Simulation summary

compound & symmetry & case & theory & result \\
\hline
Sr2ScVO6 & C2/m & - & GGA-PBEsol & magnetic moment 0.00 μB/atom \\
RbGeI3 & Pm-3m & - & r2SCAN+rVV10 & formation energy -0.85 eV/atom \\
Al7Ni3CoLi3 & R3m & - & phonons alone in r2SCAN, at 300 K & mean free path of electrons at 300 K in r2SCAN 15.1 nm \\
NbLaCa2N4 & Cm & - & r²SCAN & magnetic moment 0.00 μB/atom \\
AlGaCu2S4 & I-4 & - & r²SCAN & ratio of the best direction's lattice thermal conductivity to the worst's at 300 K by the Boltzmann equation in r2SCAN 1.03; lattice thermal conductivity in its worst direction at 300 K by the Boltzmann equation in r2SCAN 7.83 W/(m K); mean width of the phonons, as a share of their frequency, at 300 K by the Boltzmann equation in r2SCAN 2.7 %; lattice thermal conductivity in its best direction at 300 K by the Boltzmann equation in r2SCAN 8.09 W/(m K); free path beyond which half of the heat is carried at 300 K by the Boltzmann equation in r2SCAN 289.9 nm; mean lattice thermal conductivity with one isotope of each element at 300 K by the Boltzmann equation in r2SCAN 8.03 W/(m K) \\
AuSc2GeTe5 & P2/m & - & r2SCAN+rVV10 & density 6.01 g/cm³; energy above competing phases 98 meV/atom; cohesive energy 3.94 eV/atom \\
Cu2SrSiSe4 & I222 & - & r²SCAN & density 4.92 g/cm³; energy above competing phases 39 meV/atom; cohesive energy 3.89 eV/atom \\
ZnCsSb2 & P21/c & temperature: 300 & Boltzmann equation in PET-MAD, on a structure that the potential relaxed and DFT didn't & share of the lattice thermal conductivity that is tunnelling between modes at 300 K by the Boltzmann equation in a learned potential 31 %; share of the heat-carrying phonons' scattering that is by four-phonon collisions at 300 K by the Boltzmann equation in a learned potential 26 %; free path beyond which half of the heat is carried at 300 K by the Boltzmann equation in a learned potential 5.1 nm \\